Within RPBE on rescaled r2SCAN geometries, decohesion at a (001) layer of iron atoms substituting for molybdenum in MoSi2 (space group I4/mmm) (C11b, Fe areal density 2.44 atoms/nm², i.e. 1 per 4 primitive cells of the cleavage plane, no net charge, cleavage between layers separated by 1.33 Å, symmetric Si termination) (remark: not checked against measurements) is found to have a change in rigid work of separation per Fe atom relative to the pure crystal of -0.84 eV, a peak cohesive stress in unrelaxed cleavage, approximated by the stress at r2SCAN's peak-stress opening of 30.3 GPa and a relative change in peak traction compared with the pure crystal, estimated at the r2SCAN peak opening of -5.9 %.